Computed values

Crystal	Space group	Case	Method	Electron affinity [eV]
O4SiSn	Cmmm	(010)-oriented surface, 12.8 Å thin film	PW91	5.6